{"compound": "Ba1 F6 Mn1 Zn1", "space_group": "P312", "method": "r2SCAN+U shifted to the HSE06 gap", "long-wavelength index of refraction": 1.47, "optical dielectric constant": 2.16, "589 nm refractive index": 1.48, "long-wavelength birefringence": 0.002, "optical anisotropy Δn (589 nm)": 0.002, "V_d": 80}